Computed values

We ran rev-vdW-DF2 on MoH* + H* -> Mo* + H$_2$* on molybdenum(111) (remark: this method puts whole depositions too far uphill) and found that its reaction energy (each species adsorbed separately) is 0.96 eV.
We ran RPBE//rev-vdW-DF2 on H$_2$* → 2 H* on H-precovered Ru(0001) (13.8 H/nm²) (in-plane cell area 1.02 nm²) (remark: not checked against measurements) and found that its reaction energy (each species adsorbed separately) is -0.73 eV.